DFT results

| formula | space group | method | result |
|---|---|---|---|
| Au6 Rh1 Sc2 | C2/m | DFT (r2SCAN) | plasma frequency ωp 3.99 eV; root mean square (RMS) electron velocity on the Fermi surface 5.77 ×10⁵ m/s; ρλ 19.6 ×10⁻¹⁶ Ω m²; ħω_p,min 3.71 eV; largest principal plasma frequency 4.27 eV; ρλ product along the best axis 18.0 ×10⁻¹⁶ Ω m² |
| Bi3 Ho5 | Pnma | r²SCAN+rVV10 | E_form -0.9 eV/atom |
| Br2 K8 O3 | C2/m | r²SCAN+rVV10 | average Bader volume of K 23.3 Å3; average Bader volume of O 23.8 Å3; average Bader volume of Br 50.4 Å3 |
| Ag1 Ru2 Y3 | P4/mmm | DFT (r2SCAN) | reflectivity (450 nm) 44 %; reflectivity (550 nm) 48 %; reflectivity (633 nm) 51 %; reflectivity (650 nm) 52 % |
| MgTiAl2 | P4/mmm | DFT (r2SCAN) | mean Bader effective charge QB of Mg 1.52 e; mean Bader effective charge QB of Ti 0.70 e; mean Bader effective charge QB of Al -1.11 e |
| Cu3 S1 Se2 Ta1 Te1 | Cm | DFT (r2SCAN) | mean atomic volume 23 Å^3/atom |
| I1 O6 Ra1 Tl1 | P312 | DFT (r2SCAN) | hole effective mass in the ab plane 9.3 m0; hole effective mass along the c axis 7.7 m0 |
| C16H11OCl | P1 | r²SCAN+rVV10 | ∂Eg/∂p -124 meV/GPa; calculated slope of Eg versus the natural logarithm of volume 1.44 eV; calculated volume deformation potential of the minimum direct band gap 1.44 eV; bulk modulus under hydrostatic loading 11.7 GPa |
| Bi1 In2 | P6_3/mmc | r²SCAN+rVV10 | shortest In–Bi bond length 3.17 angstrom; nearest-neighbour In–In distance 3.25 angstrom |
| Cs2 Ge2 I7 Tl1 | C2/m | r²SCAN+rVV10 | barycentre of the filled part of the Ge 4s band referenced to the valence band edge Ev -7.16 eV; Ge 4p orbital occupancy per atom 2.0; I 5p orbital occupancy per atom 5.3; barycentre of the filled part of the I 5p band referenced to the valence band edge Ev -2.32 eV |
| Cu4 Pd1 Pt4 | I4/mmm | DFT (r2SCAN) | Pd 4d orbital occupancy per atom 9.3; EF-referenced center of mass of the occupied Pd 4d partial DOS -2.97 eV; Pt 5d orbital occupancy per atom 9.1; EF-referenced center of mass of the occupied Pt 5d partial DOS -3.21 eV; Cu 3d orbital occupancy per atom 9.8; EF-referenced center of mass of the occupied Cu 3d partial DOS -2.46 eV |
| Cr1 Cu6 O8 | Fm-3m | r²SCAN+U | largest magnetic moment from the spin density integrated over an atomic sphere 2.11 Bohr magnetons |